Formula	Symmetry	Case	Method	Density of states within about 0.4 eV of the Fermi level [states/eV per atom]
BaPd₈Pt₄	No. 12	-	MS-B86bl	1.185
AlMoV₆	No. 200	In on the Al site (In(Al)), 1 in 4	r2SCAN meta-GGA	1.006
Ti3B2	P4/mbm	neutral C interstitial, 30-atom cell	GAM	0.810
BCaRu	No. 129	neutral native Ru interstitial (Ruᵢ), 24-atom cell	HSEsol	0.411